Simulation summary

Formula, Case, Method, Remark, Result
"OH-terminated a-SiO2, 4.1 OH/nm²", "etch step (*O)2Si(OH)2 + H2O(g) + H2O(g) → (*O)Si(OH)3 + *OH + H2O(g) (H2O breaking the Si-O back bond, with a second H2O as the proton's relay), initial Si site coordination: 4 O at 1.60/1.63/1.64/1.64 Å, A_cell = 1.45 nm²", rev-vdW-DF2//r²SCAN+rVV10, "r2SCAN+rVV10 missed its lab check on barriers; a higher saddle may lie on the way; one patch of a glass that a learned potential made; one site of one small amorphous model; the surface is metastable, as it has a lower form", reverse barrier height referenced to the adsorbed products 0.74 eV
Ga dangling bond back-bonded to three N atoms near the interface of SiO2 on the polar faces of Al0.25Ga0.75N, "0.6 Å into the Al0.25Ga0.75N from interface 1, the metal face, (0001), of Al0.25Ga0.75N against SiO2, total charge 0, reaction: among the atoms of Ga-H + HCl, a step that breaks Ga-O, Ga-H and Cl-H and forms Al-Cl and H-H", RPBE, "one path at one site in one model; a more direct path may be much lower; an end point may not be fully relaxed; may include a change elsewhere in the stack; more than one step, with one saddle converged; the path dips below its end; not checked against measurements", energy of the transition state relative to the final state 1.27 eV
N DB with three Ga back bonds near the HfO2/(0001) GaN interface, "1.2 Å into the GaN from interface 2, the N face, (000-1), of GaN against HfO2, total charge 0, reaction: N• + H2 → N-H + H", RPBE, "one path at one site in one model; the released atom ends up bonded, not free; the products have a lower arrangement; not checked against measurements", energy of the transition state relative to the final state 2.18 eV; energy of reaction (final minus initial state) -1.95 eV
H-terminated Si0.5Ge0.5(100)-(2×1) with one H per dimer atom, "etch step H2O2(g) → H2O (near the surface, with no covalent bond to it) + O (on the site's neighbour Ge and a further Ge), with the surface's Ge-Ge parted (the first reaction of H2O2 near the Si-Ge back bond of (*Ge)(*GeH)(*Si)SiH), near the site: one Ge that starts bonded to Si at 2.40, Ge at 2.43, Ge at 2.45 and Ge at 2.45 Å, 1.22 nm² cell", rev-vdW-DF2//r²SCAN+rVV10, r2SCAN+rVV10 missed its lab check on barriers; a structure isn't fully relaxed; another bond may react more easily; one random arrangement of the alloy, "backward activation energy Ea,b 1.94 eV"
"Si(111), with one F on each top Si atom", "etch step (*Si)2SiF2 + Br2(g) → (*Si)SiBrF2 + *SiBr (Br2 breaking the Si-Si back bond; once the site has reacted with 1 F2), 1.15 nm² cell", RPBE//r²SCAN+rVV10, r2SCAN+rVV10 missed its lab check on barriers; a lower path may exist; an adsorbed atom starts beneath the surface; other bonds change too, "backward activation energy Ea,b 1.29 eV"
non-defective Al-O bond near the Al2SiO5-on-GaN(0001) interface, "1.4 Å into the amorphous Al2SiO5 from interface 1, the Ga face, (0001), of GaN against Al2SiO5, total charge 0, reaction: among the atoms of Al-O + HF, a step that breaks O-H, O-Al, O-Al, Al-F, Al-O and Al-F and forms O-H, Al-O, Al-F and Al-O", r²SCAN+rVV10, "one path at one site in one model; a more direct path may be much lower; an end point may not be fully relaxed; more than one step, with one saddle converged; the path dips below its end; not checked against measurements", energy of the transition state relative to the final state 0.67 eV
hydroxylated rutile SnO2(110) with terminal OH at 4.7 nm⁻² and bridging OH at 4.7 nm⁻², "reaction O-H* + SiH3(NiPr2) → O-SiH3* + HNiPr2 (first ligand exchange), in-plane supercell area 1.29 nm²", rev-vdW-DF2//r²SCAN+rVV10, r2SCAN+rVV10 missed its lab check on barriers; a higher saddle may lie on the way; a lower path may exist; other bonds change too; sensitive to the slab's thickness; the by-product is still bonded, "Eb,rev referenced to the adsorbed products 0.11 eV"
"an As dangling bond (backed by one Al, one Ga and one In) near the interface of Al2O3 on As-terminated In0.5Ga0.5As(001)", "1.1 Å into the In0.5Ga0.5As from interface 1, the upper As-terminated (001) face of In0.5Ga0.5As against Al2O3, total charge 0, reaction: As-H + H2O → As-OH + H2", r²SCAN, "one path at one site in one model; an end point may not be fully relaxed; may include a change elsewhere in the stack; more than one step, with one saddle converged; the path dips below its end; not checked against measurements", energy of the transition state relative to the final state 0.60 eV
"threefold-coordinated Ge with a dangling bond, bonded to two Ge and one Si, near the interface of SiO2 on strain-relaxed Si0.25Ge0.75(001)", "0.5 Å into the Si0.25Ge0.75 from interface 2, total charge 0, reaction: Ge• + NH3 → Ge-NH2 + H", r²SCAN, "one path at one site in one model; the bonds that change differ from those named; the released atom ends up bonded, not free; not checked against measurements", energy of the transition state relative to the final state 0.41 eV
"a Si dangling bond (backed by one Ge, one O and one Si) near the interface of SiO2 on Si0.5Ge0.5(001) strained to Si", "0.7 Å into the Si0.5Ge0.5 from interface 2, total charge 0, reaction: Si• + HF → Si-F + H", RPBE, "one path at one site in one model; the released atom ends up bonded, not free; an end point may not be fully relaxed; more than one step, with one saddle converged; the path dips below its end; not checked against measurements", energy of the transition state relative to the final state 1.09 eV
"H-covered Ge(110) surface, apart from the reacting sites", "reaction SiCl3* + H* → SiCl2* + HCl(g) (elimination from an adsorbed fragment; the group's Cl leaves with the other site's H) at two bonded surface atoms (Ge-SiCl3 and Ge-H), in-plane supercell area 1.36 nm²", rev-vdW-DF2//r²SCAN+rVV10, "not checked against measurements; a state with two lone dangling bonds may have a lower, spin-polarized form; other bonds change too", "Eb,rev referenced to the adsorbed products 0.39 eV"
hydroxylated hexagonal La2O3(0001) surface with 10.0 OH/nm², "reaction OH* + EtSH → SEt* + H2O (surface group's replacement), in-plane supercell area 1.20 nm²", RPBE//r²SCAN+rVV10, not checked against measurements; a barrierless path may exist; a higher saddle may lie on the way; a lower path may exist; the product isn't quite the equation's; the saddle covers only a later part of the step; the saddle covers only part of the step, "reverse activation barrier, largest minimum-to-saddle rise 0.06 eV"
Si dangling bond with mixed Ge/O/Si backbonding near the interface of a HfO2/SiO2 stack on Si0.75Ge0.25(001) pseudomorphic to Si, "0.6 Å into the Si0.75Ge0.25 from interface 1, the upper (001) face of Si0.75Ge0.25 against SiO2, total charge 0, reaction: Si-H + H2S → Si-SH + H2", r²SCAN, one path at one site in one model; an end point may not be fully relaxed; the products have a lower arrangement; not checked against measurements, energy of the transition state relative to the final state 2.22 eV
"m-HfO2(-111), clean surface", "ligand transfer O* + BBr3 → O-BBr2* + Br*, which hands Br to a top Hf atom (originally bonded to 6 O), 1.31 nm² slab cell", rev-vdW-DF2//r²SCAN+rVV10, not checked against measurements; a higher saddle may lie on the way; the saddle covers only part of the step, activation barrier in the reverse direction 0.26 eV
(2×2) reconstruction of clean InAs(111)B, "reaction SiH4(g) → SiH3* + H* (dissociative adsorption) at two atoms of one trimer (bare As and bare As), in-plane supercell area 1.92 nm²", rev-vdW-DF2//r²SCAN+rVV10, r2SCAN+rVV10 missed its lab check on barriers; other bonds change too, ΔE‡_rev 0.55 eV
clean diamond(100)-(2×1) surface with symmetric dimers, "etch step NF3(g) → F (on 1 C) + NF2 (near the surface, with no covalent bond to it) (NF3 breaking its N-F bond), A_cell = 1.01 nm²", HSE06-D3(BJ)//r²SCAN+rVV10, not checked against measurements; a structure isn't fully relaxed; r2SCAN+rVV10's magnetism here may be an artefact, "backward activation energy Ea,b 2.58 eV"